Computed values

crystal, symmetry, case, functional, remark, result
chalcopyrite ZnGeN2, -, "biaxial ε∥ = +0.5%, (001) plane", r2SCAN meta-GGA, -, strain-induced change in total energy 0.383 meV/atom; mean in-plane normal stress in the tension-positive convention 1.188 GPa
rock-salt SrS, No. 225, [111] axis strained uniaxially by +1.6%, mBEEF, -, strain-induced change in total energy 1.412 meV/atom; longitudinal stress in uniaxial tension (+) or compression (−) 1.178 GPa
CsO, No. 64, "uniaxially strained by +2.25% along [010], zero transverse strain", GAM, -, strain-induced change in total energy 1.229 meV/atom; longitudinal stress in uniaxial tension (+) or compression (−) 0.770 GPa
TiAl3-type TaNi3, -, "biaxial ε∥ = +2.4%, (100) plane", EAM (force field), -, strain-induced change in total energy 8.571 meV/atom; mean in-plane normal stress in the tension-positive convention 4.451 GPa
InAl4P4Sb, R3m, -3% uniaxial strain along [11-20], r2SCAN meta-GGA, -, strain-induced change in total energy 7.762 meV/atom; longitudinal stress in uniaxial tension (+) or compression (−) -3.627 GPa
WAlO4, C2/m, +4.5% shear strain between [100] and [010], r2SCAN meta-GGA, -, strain-induced change in total energy 9.726 meV/atom; τ 6.967 GPa
A15 Nb3Ge, -, [001] axis strained uniaxially by +1.5%, OFR2, doubtful, strain-induced change in total energy -1.428 meV/atom
ordered Ga0.75Al0.25N, No. 160, "uniaxially strained by +1.6% along [11-20], zero transverse strain", PET-OMat-S (machine-learned potential), -, strain-induced change in total energy 3.184 meV/atom; longitudinal stress in uniaxial tension (+) or compression (−) 5.442 GPa
ordered Cd0.25Zn0.5Hg0.25Se0.25Te0.75, No. 8, "biaxial ε∥ = +2%, (001) plane", Stillinger-Weber (force field), -, strain-induced change in total energy 4.980 meV/atom; mean in-plane normal stress in the tension-positive convention 1.355 GPa
AuPS2, No. 6, "biaxial ε∥ = +1%, (100) plane", rVV10, -, strain-induced change in total energy 1.561 meV/atom; mean in-plane normal stress in the tension-positive convention 1.086 GPa
chalcopyrite CuAlS2, -, "biaxial ε∥ = -3%, (110) plane", r2SCAN meta-GGA, -, strain-induced change in total energy 17.11 meV/atom; mean in-plane normal stress in the tension-positive convention -5.030 GPa
CdS, No. 160, "biaxial ε∥ = +1.5%, (0001) plane", Stillinger-Weber (force field), -, strain-induced change in total energy 4.639 meV/atom; mean in-plane normal stress in the tension-positive convention 1.974 GPa
CdSiBi2, No. 122, [100] axis strained uniaxially by -2%, DFT-LDA, -, strain-induced change in total energy 1.490 meV/atom; longitudinal stress in uniaxial tension (+) or compression (−) -0.710 GPa
delta-TiN, -, "biaxial ε∥ = +1%, (111) plane", PET-MAD-S 1.6 (machine-learned potential), -, strain-induced change in total energy 2.522 meV/atom; mean in-plane normal stress in the tension-positive convention 4.218 GPa
CdI2-type SiS2, -, "+3% equibiaxial strain in (0001), other strain components zero", r²SCAN+D3(BJ), -, strain-induced change in total energy 24.74 meV/atom; mean in-plane normal stress in the tension-positive convention 6.814 GPa
WC-type MoP, -, "biaxial ε∥ = +1%, (11-20) plane", PET-OMat-S (machine-learned potential), -, strain-induced change in total energy 4.546 meV/atom; mean in-plane normal stress in the tension-positive convention 4.841 GPa
CaCl2-type PtO2, -, [001] axis strained uniaxially by -3%, SG4, -, strain-induced change in total energy 10.77 meV/atom; longitudinal stress in uniaxial tension (+) or compression (−) -10.35 GPa
ordered Cd0.25Hg0.75O, No. 6, "biaxial ε∥ = -1%, (010) plane", BEEF-vdW, -, strain-induced change in total energy 1.348 meV/atom; mean in-plane normal stress in the tension-positive convention -1.192 GPa
ordered PbS0.4Se0.6, No. 139, "+3% equibiaxial strain in (001), other strain components zero", AM05, -, strain-induced change in total energy 20.46 meV/atom; mean in-plane normal stress in the tension-positive convention 3.656 GPa
Cd3Zn3S2Se4, P3m1, +1.6% uniaxial strain along [1-100], r²SCAN+D3(BJ)-ATM, -, strain-induced change in total energy 1.109 meV/atom; longitudinal stress in uniaxial tension (+) or compression (−) 0.922 GPa
SrZnO2, No. 166, "biaxial ε∥ = -2.4%, (0001) plane", SevenNet-0 (machine-learned potential), -, strain-induced change in total energy 5.585 meV/atom; mean in-plane normal stress in the tension-positive convention -1.952 GPa
GeAs2Te4, No. 166, "+2.4% equibiaxial strain in (0001), other strain components zero", r²SCAN+rVV10+SOC, -, strain-induced change in total energy 11.37 meV/atom; mean in-plane normal stress in the tension-positive convention 2.583 GPa
Ga2AlTe3, No. 12, "uniaxially strained by +2.4% along [010], zero transverse strain", r²SCAN+D3(BJ), -, strain-induced change in total energy 4.013 meV/atom; longitudinal stress in uniaxial tension (+) or compression (−) 1.688 GPa
MgMnNi4Au2N2, I4/mmm, -3% biaxial strain in the (100) plane, HSE03, not the ground state; doubtful, strain-induced change in total energy 20.01 meV/atom; mean in-plane normal stress in the tension-positive convention -8.964 GPa
tetragonal zircon BiVO4, No. 141, [100] axis strained uniaxially by +1.6%, DFT (PBEsol), -, strain-induced change in total energy 1.798 meV/atom; longitudinal stress in uniaxial tension (+) or compression (−) 2.450 GPa
TiNiGe, Pnma, -1.5% biaxial strain in the (001) plane, PET-OMat-S+D3(BJ) (machine-learned potential), -, strain-induced change in total energy 5.520 meV/atom; mean in-plane normal stress in the tension-positive convention -4.443 GPa
CsLiGeF6, No. 149, "biaxial ε∥ = +3%, (0001) plane", optB88-vdW, -, strain-induced change in total energy 4.864 meV/atom; mean in-plane normal stress in the tension-positive convention 1.484 GPa
epsilon1-Cu3Ge, Pmmn, +1.5% biaxial strain in the (001) plane, DFT (PBEsol), doubtful, strain-induced change in total energy 2.890 meV/atom
alpha-PbO2-type SnO2, Pbcn, "+2.4% biaxial strain in the (001) plane, other dimensions held", rigid-ion Morse (force field), -, strain-induced change in total energy 19.14 meV/atom; mean in-plane normal stress in the tension-positive convention 10.15 GPa
LiBeAs, No. 129, "+3% equibiaxial strain in (100), other strain components zero", PET-OMat-S (machine-learned potential), -, strain-induced change in total energy 11.16 meV/atom; mean in-plane normal stress in the tension-positive convention 3.663 GPa
BaSi2, P4332, +1.5% uniaxial strain along [001], r2SCAN meta-GGA, -, strain-induced change in total energy 1.262 meV/atom; longitudinal stress in uniaxial tension (+) or compression (−) 1.045 GPa
Al2S3, No. 12, "biaxial ε∥ = -1%, (001) plane", r²SCAN+D3(BJ), -, strain-induced change in total energy 1.839 meV/atom; mean in-plane normal stress in the tension-positive convention -1.347 GPa